Relaxed structures from a DFT study of interstitial F at the coincidence interface of B20 CoSi(001) with two sheets of graphene

They can include metastable forms and reference structures, such as a clean host or a free molecule. Learned potentials proposed many of the starting structures, and made any amorphous part.

A periodic cell (64 Co, 1 F and 64 Si atoms), relaxed in r2SCAN+rVV10:
129
Lattice="0 8.7481 8.7481 8.7481 0 8.7481 8.7481 8.7481 0" pbc="T T T"
Si 9.438 9.452 1.536
Co 1.551 2.848 1.594
Si 5.059 5.045 1.557
Co 5.906 7.212 1.613
Si 2.865 1.518 2.898
Co 3.729 3.739 2.861
Si 7.247 5.884 2.904
Co 8.112 8.128 2.873
Co 5.011 1.568 3.741
Si 1.496 3.7 3.726
Si 5.878 3.696 3.719
Si 5.873 8.074 3.738
Si 10.244 8.078 3.712
Co 5.011 5.927 3.764
Co 9.382 5.932 3.753
Co 9.384 10.307 3.765
Co 2.829 5.011 5.043
Co 7.197 5.02 5.036
Co 7.195 9.396 5.043
Co 11.554 9.404 5.03
Si 3.69 2.873 5.084
Si 3.699 7.252 5.083
Si 8.059 7.251 5.084
Si 8.06 11.618 5.077
Co 5.919 2.831 5.944
Si 5.057 5.06 5.901
Si 9.42 5.067 5.894
Co 1.586 7.182 5.931
Co 5.921 7.204 5.949
Co 10.278 7.2 5.939
Si 5.062 9.445 5.913
Si 9.425 9.439 5.904
Si 13.794 9.428 5.857
Co 10.295 11.579 5.946
Si 9.429 13.817 5.907
Co 5.924 11.59 5.954
Co 3.74 3.733 7.226
Co 8.107 3.749 7.219
Co 3.745 8.118 7.224
Co 8.106 8.113 7.222
Co 12.437 8.101 7.184
Co 8.135 12.409 7.228
Si 7.278 1.542 7.279
Si 2.87 5.875 7.265
Si 7.24 5.885 7.267
Si 11.592 5.869 7.262
Si 7.241 10.242 7.271
Si 11.609 10.257 7.263
Si 7.179 14.379 7.253
Si 5.884 3.706 8.083
Si 10.248 3.716 8.086
Co 5.011 5.926 8.127
Co 9.376 5.928 8.133
Si 1.586 8.059 8.107
Si 5.879 8.069 8.087
Si 10.24 8.067 8.089
Co 5.011 10.297 8.136
Co 9.398 10.286 8.14
Co 13.764 10.311 8.12
Si 5.852 12.408 8.119
Si 10.255 12.438 8.085
Co 9.329 14.693 8.116
Co 9.422 1.622 8.183
Co 13.669 5.828 8.189
Si 14.237 8.177 8.428
Co 7.199 5.023 9.409
Co 11.54 4.995 9.439
Co 2.832 9.405 9.421
Co 7.198 9.389 9.41
Co 11.599 9.376 9.413
Co 15.952 9.417 9.444
Si 12.438 11.629 9.448
Co 7.205 13.764 9.42
Co 11.557 13.768 9.392
Si 8.065 2.893 9.473
Si 3.697 7.248 9.451
Si 12.35 7.167 9.51
Si 8.06 7.251 9.45
Si 3.685 11.625 9.465
Si 8.069 11.61 9.464
Si 8.103 16.027 9.515
Si 9.411 5.065 10.286
Co 5.921 7.204 10.303
Co 10.267 7.204 10.336
Si 5.054 9.443 10.269
Si 9.441 9.435 10.269
Co 5.925 11.581 10.324
Co 10.302 11.578 10.312
Co 14.671 11.599 10.327
Si 9.426 13.812 10.262
Si 13.8 13.808 10.258
Co 10.305 15.952 10.323
Si 13.794 9.518 10.379
Co 8.095 3.755 11.619
Si 7.233 5.895 11.642
Co 3.712 8.125 11.569
Co 8.116 8.125 11.582
Co 12.477 8.109 11.614
Si 7.248 10.261 11.635
Si 11.617 10.263 11.643
Co 8.11 12.494 11.592
Co 12.476 12.49 11.585
Si 11.603 14.622 11.623
Si 11.602 5.873 11.667
Si 15.998 10.273 11.657
Si 5.866 8.1 12.389
Si 10.245 12.452 12.448
Co 9.382 5.926 12.509
Si 10.255 8.074 12.468
Co 9.39 10.316 12.486
Co 13.764 10.321 12.533
Si 14.62 12.459 12.473
Co 13.728 14.633 12.452
Si 8.097 7.279 13.814
Co 7.217 9.403 13.771
Co 11.596 9.406 13.778
Si 8.066 11.633 13.825
Si 12.441 11.639 13.828
Co 11.556 13.762 13.768
Co 15.952 13.791 13.802
Si 12.376 15.994 13.762
Co 14.532 15.945 14.389
Si 9.502 9.504 14.603
Si 13.775 13.821 14.646
Co 10.308 11.608 14.686
Co 8.392 8.292 15.942
Si 11.628 10.273 16.021
Co 12.467 12.485 15.968
F 15.411 16.313 16.099

A periodic cell (64 Co, 1 F and 64 Si atoms), relaxed in r2SCAN+rVV10:
129
Lattice="0 8.7481 8.7481 8.7481 0 8.7481 8.7481 8.7481 0" pbc="T T T"
Si 0.929 1.522 0.617
Si 3.689 3.697 1.499
Si 8.029 8.008 1.542
Co 2.898 1.547 1.573
Co 7.18 5.901 1.55
Co 5 5.01 2.824
Co 9.362 9.407 2.767
Si 1.49 2.867 2.867
Si 5.855 7.239 2.877
Co 3.728 2.828 3.734
Si 2.859 5.048 3.683
Si 7.23 5.063 3.683
Co 3.711 7.18 3.738
Co 8.103 7.2 3.743
Si 11.618 9.438 3.694
Si 7.249 9.415 3.773
Co 8.125 11.592 3.773
Si 5.05 1.511 5.048
Co 1.549 3.731 5.016
Co 5.903 3.744 4.993
Si 9.434 5.899 5.042
Co 5.902 8.101 5.019
Co 10.288 8.13 4.996
Si 5.042 5.876 5.052
Si 9.432 10.258 5.057
Si 8.061 3.76 5.815
Co 7.207 1.591 5.876
Si 3.687 3.69 5.877
Co 2.82 5.913 5.916
Co 11.566 5.937 5.915
Co 7.183 5.953 5.899
Si 3.682 8.057 5.871
Si 8.059 8.071 5.884
Si 12.426 8.075 5.877
Co 7.189 10.299 5.932
Co 11.574 10.296 5.927
Si 8.055 12.439 5.886
Si 5.88 2.917 7.233
Co 4.991 5.033 7.197
Co 9.423 5.07 7.167
Si 1.514 7.218 7.245
Si 5.864 7.253 7.241
Si 10.247 7.264 7.239
Co 5.011 9.386 7.198
Co 9.381 9.395 7.197
Co 13.745 9.402 7.202
Si 5.863 11.609 7.249
Si 10.247 11.621 7.244
Co 9.38 13.759 7.197
Si 15.879 9.094 7.676
Co 8.113 3.131 7.971
Si 2.899 9.404 8.039
Si 11.597 5.05 8.059
Si 7.208 5.133 8.053
Co 3.727 7.198 8.112
Co 8.103 7.219 8.107
Co 12.456 7.196 8.11
Si 7.239 9.435 8.066
Si 11.601 9.439 8.071
Co 3.717 11.568 8.111
Co 8.103 11.573 8.107
Co 12.477 11.578 8.106
Si 7.233 13.785 8.06
Si 11.612 13.804 8.065
Co 8.095 15.91 8.093
F 7.741 1.423 8.851
Co 10.265 3.721 9.391
Co 5.905 3.752 9.403
Si 5.046 5.888 9.434
Si 9.413 5.88 9.421
Si 13.783 5.865 9.437
Co 1.543 8.103 9.392
Co 5.918 8.113 9.385
Co 10.285 8.114 9.386
Co 14.638 8.078 9.391
Si 5.066 10.252 9.428
Si 9.422 10.256 9.427
Co 5.912 12.479 9.382
Co 10.287 12.487 9.384
Si 9.424 14.619 9.434
Si 13.765 10.243 9.465
Si 8.057 8.072 10.247
Si 8.057 12.439 10.246
Si 8.029 3.709 10.283
Co 7.182 5.94 10.302
Co 11.553 5.903 10.282
Si 12.414 8.05 10.252
Si 3.698 8.059 10.256
Co 7.195 10.301 10.293
Co 11.558 10.303 10.294
Si 12.423 12.445 10.253
Co 11.562 14.679 10.296
Co 15.763 10.329 10.579
Co 9.381 5.014 11.569
Si 10.243 7.236 11.598
Si 5.873 7.254 11.628
Co 13.685 9.339 11.61
Co 5.022 9.383 11.585
Co 9.379 9.39 11.562
Si 5.869 11.619 11.612
Si 10.24 11.629 11.607
Co 9.375 13.77 11.569
Co 13.739 13.785 11.577
Si 10.243 16.008 11.612
Si 14.551 11.668 11.69
Si 7.24 9.433 12.427
Si 11.591 9.437 12.435
Si 11.603 13.823 12.432
Si 15.982 13.803 12.441
Co 8.103 7.187 12.454
Co 8.107 11.584 12.465
Co 12.448 11.585 12.495
Co 12.478 15.958 12.489
Co 10.312 8.084 13.727
Co 10.293 12.503 13.742
Si 9.435 5.856 13.789
Co 5.931 8.11 13.786
Si 13.783 10.249 13.815
Si 9.438 10.261 13.779
Co 14.649 12.493 13.784
Si 13.793 14.627 13.804
Si 8.141 8.012 14.537
Si 12.416 12.442 14.628
Co 11.571 10.303 14.654
Co 15.947 14.657 14.664
Co 9.479 9.335 15.856
Si 10.235 11.625 15.962
Co 13.734 13.738 15.95
Si 14.538 15.892 15.98

A periodic cell (64 Co and 64 Si atoms), relaxed in r2SCAN+rVV10:
128
Lattice="0 8.7481 8.7481 8.7481 0 8.7481 8.7481 8.7481 0" pbc="T T T"
Co 2.815 1.55 1.544
Si 3.681 3.691 1.498
Co 7.189 5.924 1.544
Si 8.055 8.065 1.498
Co 5.002 5.013 2.819
Co 9.376 9.387 2.819
Si 1.494 2.872 2.865
Si 5.868 7.246 2.865
Co 3.727 2.826 3.731
Si 2.861 5.059 3.685
Si 7.235 5.059 3.685
Co 3.727 7.2 3.731
Co 8.101 7.2 3.731
Si 7.235 9.433 3.685
Si 11.609 9.433 3.685
Co 8.101 11.574 3.731
Co 1.54 3.737 5.006
Co 5.914 3.737 5.006
Co 5.914 8.111 5.006
Co 10.288 8.111 5.006
Si 5.048 1.504 5.052
Si 5.048 5.878 5.053
Si 9.422 5.878 5.052
Si 9.422 10.252 5.053
Co 7.189 1.55 5.918
Si 3.681 3.691 5.872
Si 8.055 3.691 5.872
Co 2.815 5.924 5.918
Co 7.189 5.924 5.918
Co 11.563 5.924 5.918
Si 3.681 8.065 5.872
Si 8.055 8.065 5.872
Si 12.429 8.065 5.872
Co 7.189 10.299 5.918
Co 11.563 10.299 5.918
Si 8.055 12.439 5.872
Si 5.868 2.872 7.239
Co 5.002 5.013 7.193
Co 9.376 5.013 7.193
Si 1.494 7.246 7.239
Si 5.868 7.246 7.239
Si 10.242 7.246 7.239
Co 5.002 9.387 7.193
Co 9.376 9.387 7.193
Co 13.75 9.387 7.193
Si 5.868 11.62 7.239
Si 10.242 11.62 7.239
Co 9.376 13.761 7.193
Co 8.101 2.826 8.105
Si 7.235 5.059 8.059
Si 11.609 5.059 8.059
Co 3.727 7.2 8.105
Co 8.101 7.2 8.105
Co 12.475 7.2 8.105
Si 2.861 9.433 8.059
Si 7.235 9.433 8.059
Si 11.609 9.433 8.059
Si 15.983 9.433 8.059
Co 3.727 11.574 8.105
Co 8.101 11.574 8.105
Co 12.475 11.574 8.105
Si 7.235 13.807 8.059
Si 11.609 13.807 8.059
Co 8.1 15.948 8.105
Si 9.422 1.504 9.426
Co 5.914 3.737 9.38
Co 10.288 3.737 9.38
Si 5.048 5.878 9.427
Si 9.422 5.878 9.427
Si 13.796 5.878 9.426
Co 1.54 8.111 9.38
Co 5.914 8.111 9.38
Co 10.288 8.111 9.38
Co 14.662 8.111 9.38
Si 5.048 10.252 9.427
Si 9.422 10.252 9.427
Si 13.796 10.252 9.427
Co 5.914 12.486 9.38
Co 10.288 12.486 9.38
Si 9.422 14.627 9.427
Si 8.055 3.691 10.246
Si 3.68 8.065 10.246
Si 8.055 8.065 10.246
Si 12.429 8.065 10.246
Si 8.055 12.44 10.246
Si 12.429 12.439 10.246
Co 7.189 5.924 10.292
Co 11.563 5.924 10.292
Co 7.189 10.299 10.292
Co 11.563 10.298 10.292
Co 15.937 10.299 10.292
Co 11.563 14.673 10.292
Co 9.376 5.013 11.568
Si 5.867 7.246 11.614
Si 10.242 7.246 11.614
Co 5.002 9.387 11.567
Co 9.376 9.387 11.567
Co 13.75 9.387 11.568
Si 5.868 11.62 11.614
Si 10.242 11.62 11.613
Si 14.616 11.62 11.614
Co 9.376 13.761 11.567
Co 13.75 13.761 11.567
Si 10.242 15.994 11.614
Si 7.235 9.433 12.433
Si 11.609 9.433 12.433
Si 11.609 13.807 12.433
Si 15.984 13.807 12.433
Co 8.101 7.2 12.479
Co 8.101 11.574 12.479
Co 12.475 11.574 12.479
Co 12.475 15.948 12.479
Si 9.422 5.878 13.801
Co 5.914 8.111 13.754
Co 10.288 8.111 13.755
Si 9.422 10.252 13.8
Si 13.796 10.252 13.801
Co 10.288 12.486 13.755
Co 14.662 12.486 13.755
Si 13.796 14.627 13.8
Si 8.055 8.065 14.62
Si 12.429 12.439 14.62
Co 11.563 10.298 14.666
Co 15.937 14.673 14.666
Co 9.376 9.387 15.941
Co 13.75 13.761 15.941
Si 10.242 11.62 15.988
Si 14.616 15.994 15.988

A periodic cell (60 C, 48 Co, 1 F and 48 Si atoms), relaxed in r2SCAN+rVV10 with the first 46 atoms held:
157
Lattice="8.7486 0 0 0 8.7486 0 1.9064 1.4703 21.3063" pbc="T T T"
C 3.593 1.201 15.536
C 2.238 1.596 15.544
C 1.842 2.95 15.548
C 3.99 8.596 15.549
C 5.925 1.786 15.564
C 4.571 2.179 15.555
C 8.259 2.369 15.584
C 6.903 2.764 15.576
C 9.238 3.348 15.565
C 4.177 3.535 15.566
C 2.821 3.928 15.556
C 6.508 4.119 15.555
C 5.155 4.514 15.559
C 8.843 4.702 15.559
C 7.488 5.097 15.554
C 2.426 5.284 15.564
C 9.821 5.679 15.573
C 4.761 5.868 15.554
C 3.407 6.262 15.568
C 7.092 6.451 15.572
C 5.738 6.847 15.556
C 9.427 7.034 15.595
C 8.072 7.43 15.605
C 3.01 7.617 15.573
C 1.655 8.012 15.579
C 5.343 8.201 15.555
C 7.677 8.786 15.586
C 6.32 9.18 15.57
C 10.008 9.366 15.568
C 8.655 9.762 15.577
Co 3.533 2.921 18.769
Co 7.903 2.899 18.754
Si 2.714 5.113 18.761
Si 7.092 5.099 18.757
Co 3.523 7.294 18.759
Co 7.903 7.28 18.751
Si 2.715 9.491 18.763
Si 7.088 9.472 18.757
Si 5.713 2.848 19.347
Si 10.085 2.848 19.347
Si 5.711 7.226 19.334
Si 10.083 7.224 19.342
Co 4.876 5.074 19.565
Co 9.248 5.068 19.566
Co 4.873 9.445 19.571
Co 9.249 9.444 19.57
Co 3.854 0.488 0.406
Co 8.227 0.488 0.406
Si 2.974 2.715 0.355
Si 7.348 2.714 0.358
Co 3.854 4.862 0.405
Co 8.227 4.862 0.406
Si 2.974 7.087 0.357
Si 7.348 7.086 0.357
Co 1.651 1.397 1.689
Co 6.025 1.396 1.688
Si 0.784 3.542 1.735
Si 5.158 3.541 1.734
Co 1.65 5.77 1.689
Co 6.025 5.769 1.688
Si 0.784 7.916 1.734
Si 5.158 7.915 1.733
Si 3.792 1.352 2.54
Si 8.165 1.352 2.538
Si 3.79 5.725 2.539
Si 8.165 5.724 2.54
Co 2.923 3.585 2.586
Co 7.296 3.586 2.589
Co 2.923 7.96 2.586
Co 7.296 7.958 2.584
Si 1.605 0.531 3.905
Si 5.976 0.531 3.909
Co 0.731 2.672 3.864
Co 5.108 2.672 3.864
Si 1.601 4.904 3.911
Si 5.974 4.905 3.908
Co 0.734 7.045 3.861
Co 5.105 7.048 3.86
Co 8.21 0.479 4.748
Si 2.967 2.719 4.717
Si 7.342 2.716 4.722
Si 2.968 7.092 4.717
Si 7.342 7.087 4.712
Co 3.837 0.489 4.765
Co 3.831 4.864 4.761
Co 8.208 4.856 4.767
Co 1.666 1.391 6.033
Co 6.046 1.391 6.046
Co 1.659 5.769 6.045
Co 6.019 5.777 6.032
Si 0.778 3.544 6.1
Si 5.15 3.538 6.086
Si 0.783 7.912 6.093
Si 5.152 7.923 6.095
Si 3.786 1.337 6.915
Si 8.197 1.309 6.874
Co 2.911 3.575 6.916
Co 7.279 3.555 6.948
Si 3.782 5.718 6.908
Si 8.168 5.723 6.897
Co 2.91 7.949 6.915
Co 7.287 7.938 6.906
Co 5.131 2.646 8.172
Co 0.761 2.655 8.178
Co 0.784 7.047 8.196
Co 5.128 7.054 8.198
Si 5.943 4.927 8.298
Si 1.609 4.885 8.432
Si 5.973 9.236 8.448
Si 1.616 9.263 8.432
Si 7.342 2.481 8.96
Si 2.979 2.637 9.019
Co 3.801 4.825 9.014
Co 8.181 4.897 8.973
Si 2.981 7.003 9.022
Si 7.354 7.001 9.014
Co 3.789 9.203 9.021
Co 8.193 9.156 8.979
F 7.286 3.455 10.289
C 3.653 1.165 12.268
C 3.258 2.52 12.305
C 1.902 2.914 12.348
C 4.238 3.497 12.346
C 3.84 4.851 12.304
C 2.482 5.244 12.291
C 4.82 5.83 12.334
C 2.088 6.6 12.272
C 9.482 6.994 12.295
C 4.425 7.184 12.282
C 3.068 7.578 12.25
C 6.756 7.767 12.316
C 5.402 8.163 12.288
C 9.089 8.351 12.29
C 7.735 8.749 12.317
C 2.672 8.935 12.251
C 1.318 9.331 12.295
C 5.01 9.52 12.285
C 7.341 1.356 12.408
C 5.986 1.75 12.388
C 9.671 1.936 12.382
C 5.59 3.104 12.449
C 1.505 4.268 12.364
C 6.172 5.434 12.44
C 8.505 6.018 12.383
C 7.151 6.413 12.387
C 8.321 2.331 12.498
C 8.899 4.662 12.454
C 7.925 3.687 12.579
C 6.565 4.083 12.553
Co 2.64 4.162 20.848
Co 7.016 4.156 20.847
Si 7.895 6.389 20.85
Co 2.639 8.534 20.847
Co 7.015 8.528 20.846
Si 3.521 2.018 20.856
Si 7.895 2.014 20.852
Si 3.522 6.393 20.852

A periodic cell (60 C, 48 Co, 1 F and 48 Si atoms), relaxed in r2SCAN+rVV10 with the first 46 atoms held:
157
Lattice="8.7486 0 0 0 8.7486 0 1.9064 1.4703 21.3063" pbc="T T T"
C 3.593 1.201 15.536
C 2.238 1.596 15.544
C 1.842 2.95 15.548
C 3.99 8.596 15.549
C 5.925 1.786 15.564
C 4.571 2.179 15.555
C 8.259 2.369 15.584
C 6.903 2.764 15.576
C 9.238 3.348 15.565
C 4.177 3.535 15.566
C 2.821 3.928 15.556
C 6.508 4.119 15.555
C 5.155 4.514 15.559
C 8.843 4.702 15.559
C 7.488 5.097 15.554
C 2.426 5.284 15.564
C 9.821 5.679 15.573
C 4.761 5.868 15.554
C 3.407 6.262 15.568
C 7.092 6.451 15.572
C 5.738 6.847 15.556
C 9.427 7.034 15.595
C 8.072 7.43 15.605
C 3.01 7.617 15.573
C 1.655 8.012 15.579
C 5.343 8.201 15.555
C 7.677 8.786 15.586
C 6.32 9.18 15.57
C 10.008 9.366 15.568
C 8.655 9.762 15.577
Co 3.533 2.921 18.769
Co 7.903 2.899 18.754
Si 2.714 5.113 18.761
Si 7.092 5.099 18.757
Co 3.523 7.294 18.759
Co 7.903 7.28 18.751
Si 2.715 9.491 18.763
Si 7.088 9.472 18.757
Si 5.713 2.848 19.347
Si 10.085 2.848 19.347
Si 5.711 7.226 19.334
Si 10.083 7.224 19.342
Co 4.876 5.074 19.565
Co 9.248 5.068 19.566
Co 4.873 9.445 19.571
Co 9.249 9.444 19.57
Co 3.86 0.489 0.407
Co 8.234 0.489 0.408
Si 2.981 2.716 0.355
Si 7.355 2.714 0.357
Co 3.861 4.864 0.405
Co 8.234 4.864 0.406
Si 2.982 7.089 0.357
Si 7.355 7.089 0.358
Co 1.661 1.398 1.69
Co 6.036 1.396 1.689
Si 0.795 3.544 1.733
Si 5.169 3.543 1.732
Co 1.662 5.773 1.689
Co 6.035 5.771 1.688
Si 0.795 7.918 1.735
Si 5.17 7.917 1.734
Si 3.803 1.354 2.54
Si 8.178 1.353 2.541
Si 3.805 5.728 2.54
Si 8.178 5.729 2.538
Co 2.936 3.588 2.585
Co 7.308 3.587 2.584
Co 2.936 7.961 2.587
Co 7.309 7.962 2.589
Si 1.618 0.533 3.911
Si 5.99 0.533 3.909
Co 0.75 2.674 3.861
Co 5.122 2.677 3.861
Si 1.622 4.908 3.906
Si 5.993 4.908 3.912
Co 0.748 7.048 3.863
Co 5.125 7.048 3.865
Si 2.986 2.722 4.717
Si 7.36 2.717 4.712
Co 8.227 4.857 4.75
Si 2.987 7.096 4.717
Si 7.36 7.094 4.723
Co 3.849 0.492 4.762
Co 8.226 0.484 4.766
Co 3.855 4.866 4.768
Co 1.681 1.399 6.043
Co 6.04 1.406 6.034
Co 1.691 5.769 6.033
Co 6.067 5.77 6.05
Si 0.805 3.543 6.091
Si 5.174 3.554 6.097
Si 0.801 7.922 6.097
Si 5.172 7.915 6.091
Si 3.805 1.349 6.907
Si 8.189 1.355 6.893
Co 2.933 3.581 6.915
Co 7.31 3.571 6.907
Si 3.813 5.714 6.921
Si 8.221 5.689 6.875
Co 7.304 7.933 6.949
Co 2.936 7.951 6.916
Co 0.809 2.675 8.191
Co 5.156 2.682 8.199
Co 0.791 7.033 8.173
Co 5.161 7.026 8.184
Si 5.969 9.304 8.303
Si 1.647 4.892 8.439
Si 1.635 9.265 8.422
Si 6.002 4.862 8.461
Si 3.007 2.634 9.02
Si 7.385 2.636 9.016
Co 3.817 4.827 9.034
Co 8.226 4.79 8.979
Si 7.37 6.861 8.965
Si 3.004 7.013 9.022
Co 3.824 9.205 9.007
Co 8.209 9.283 8.97
F 7.401 7.856 10.288
C 3.108 2.488 12.241
C 1.752 2.884 12.246
C 4.089 3.466 12.231
C 1.357 4.24 12.246
C 3.693 4.824 12.217
C 2.334 5.219 12.241
C 3.504 1.132 12.286
C 9.523 1.906 12.327
C 5.443 3.071 12.288
C 7.773 3.654 12.32
C 6.419 4.052 12.317
C 8.751 4.637 12.3
C 4.672 5.802 12.309
C 1.938 6.573 12.312
C 2.921 7.549 12.323
C 2.523 8.904 12.32
C 5.838 1.717 12.37
C 8.169 2.3 12.365
C 6.025 5.407 12.364
C 8.355 5.99 12.41
C 9.335 6.969 12.414
C 4.277 7.155 12.358
C 1.168 9.299 12.368
C 4.86 9.486 12.363
C 7.191 1.322 12.454
C 7 6.383 12.489
C 5.255 8.132 12.451
C 8.94 8.323 12.483
C 6.604 7.738 12.572
C 7.585 8.72 12.568
Co 2.645 4.162 20.848
Co 7.021 4.156 20.846
Si 7.9 6.39 20.85
Co 2.644 8.535 20.848
Co 7.02 8.529 20.846
Si 3.526 2.019 20.857
Si 7.9 2.015 20.853
Si 3.527 6.395 20.852

A periodic cell (60 C, 48 Co, 1 F and 48 Si atoms), relaxed in r2SCAN+rVV10 with the first 46 atoms held:
157
Lattice="8.7486 0 0 0 8.7486 0 1.9064 1.4703 21.3063" pbc="T T T"
C 3.593 1.201 15.536
C 2.238 1.596 15.544
C 1.842 2.95 15.548
C 3.99 8.596 15.549
C 5.925 1.786 15.564
C 4.571 2.179 15.555
C 8.259 2.369 15.584
C 6.903 2.764 15.576
C 9.238 3.348 15.565
C 4.177 3.535 15.566
C 2.821 3.928 15.556
C 6.508 4.119 15.555
C 5.155 4.514 15.559
C 8.843 4.702 15.559
C 7.488 5.097 15.554
C 2.426 5.284 15.564
C 9.821 5.679 15.573
C 4.761 5.868 15.554
C 3.407 6.262 15.568
C 7.092 6.451 15.572
C 5.738 6.847 15.556
C 9.427 7.034 15.595
C 8.072 7.43 15.605
C 3.01 7.617 15.573
C 1.655 8.012 15.579
C 5.343 8.201 15.555
C 7.677 8.786 15.586
C 6.32 9.18 15.57
C 10.008 9.366 15.568
C 8.655 9.762 15.577
Co 3.533 2.921 18.769
Co 7.903 2.899 18.754
Si 2.714 5.113 18.761
Si 7.092 5.099 18.757
Co 3.523 7.294 18.759
Co 7.903 7.28 18.751
Si 2.715 9.491 18.763
Si 7.088 9.472 18.757
Si 5.713 2.848 19.347
Si 10.085 2.848 19.347
Si 5.711 7.226 19.334
Si 10.083 7.224 19.342
Co 4.876 5.074 19.565
Co 9.248 5.068 19.566
Co 4.873 9.445 19.571
Co 9.249 9.444 19.57
Co 3.858 0.489 0.404
Co 8.231 0.489 0.405
Si 2.979 2.716 0.354
Si 7.353 2.715 0.356
Co 3.858 4.864 0.403
Co 8.231 4.864 0.404
Si 2.979 7.088 0.355
Si 7.353 7.088 0.356
Co 1.658 1.399 1.687
Co 6.033 1.397 1.686
Si 0.791 3.544 1.731
Si 5.166 3.543 1.731
Co 1.657 5.772 1.686
Co 6.032 5.771 1.685
Si 0.792 7.919 1.731
Si 5.167 7.918 1.73
Si 3.8 1.355 2.535
Si 8.173 1.354 2.537
Si 3.8 5.728 2.536
Si 8.173 5.728 2.537
Co 2.93 3.588 2.582
Co 7.304 3.588 2.584
Co 2.93 7.963 2.581
Co 7.305 7.963 2.585
Si 1.612 0.534 3.907
Si 5.99 0.537 3.907
Co 0.74 2.673 3.857
Co 5.12 2.675 3.858
Si 1.61 4.907 3.903
Si 5.986 4.908 3.907
Co 5.12 7.05 3.857
Co 0.742 7.05 3.857
Si 2.98 2.719 4.707
Si 7.352 2.722 4.716
Si 2.983 7.095 4.707
Si 7.356 7.094 4.713
Co 3.848 0.496 4.752
Co 8.221 0.492 4.764
Co 3.848 4.864 4.758
Co 8.217 4.863 4.761
Co 1.672 1.404 6.036
Co 6.055 1.401 6.043
Co 1.666 5.775 6.021
Co 6.051 5.776 6.038
Si 0.788 3.541 6.088
Si 5.171 3.55 6.093
Si 0.794 7.924 6.094
Si 5.176 7.927 6.074
Si 8.183 1.341 6.913
Si 3.812 1.355 6.896
Co 2.927 3.556 6.893
Co 7.298 3.578 6.918
Si 3.788 5.716 6.908
Si 8.179 5.723 6.907
Co 7.311 7.948 6.908
Co 2.924 7.976 6.879
Co 5.146 7.047 8.141
Co 0.782 2.652 8.195
Co 5.174 2.665 8.196
Co 0.813 7.039 8.2
Si 1.595 4.869 8.314
Si 5.995 4.894 8.438
Si 6.013 9.254 8.43
Si 1.636 9.268 8.458
Si 3.002 2.618 9.024
Si 7.382 2.63 9.016
Co 3.803 4.737 8.969
Co 8.195 4.827 9.005
Si 7.367 7 9.012
Si 2.994 7.121 8.991
Co 3.842 9.223 8.99
Co 8.192 9.189 9.006
F 3.231 6.137 10.325
C 3.524 1.149 12.323
C 7.212 1.338 12.266
C 5.857 1.733 12.277
C 9.546 1.922 12.294
C 8.192 2.317 12.28
C 3.13 2.505 12.346
C 1.776 2.901 12.336
C 5.462 3.087 12.331
C 7.795 3.672 12.29
C 6.44 4.066 12.335
C 8.776 4.651 12.325
C 8.38 6.005 12.345
C 7.023 6.398 12.342
C 6.627 7.752 12.318
C 8.963 8.336 12.328
C 7.607 8.731 12.276
C 1.192 9.315 12.331
C 4.879 9.501 12.299
C 4.108 3.484 12.397
C 1.383 4.256 12.385
C 6.043 5.42 12.39
C 9.359 6.982 12.4
C 5.272 8.145 12.355
C 2.546 8.917 12.382
C 3.714 4.834 12.509
C 2.356 5.23 12.516
C 4.693 5.814 12.496
C 1.959 6.588 12.516
C 4.298 7.171 12.486
C 2.94 7.567 12.5
Co 2.643 4.162 20.847
Co 7.019 4.157 20.845
Si 7.898 6.39 20.849
Co 2.642 8.535 20.846
Co 7.018 8.53 20.845
Si 3.525 2.019 20.855
Si 7.898 2.015 20.852
Si 3.525 6.395 20.851
